Simulation summary

rocksalt PbSe, Moᵢ
functional: r2SCAN+rVV10
Bader charge of the Mo atom in charge state +4: 1.11 e
Bader charge of the Mo atom in charge state +3: 1.00 e
Bader charge of the Mo atom in charge state +2: 0.89 e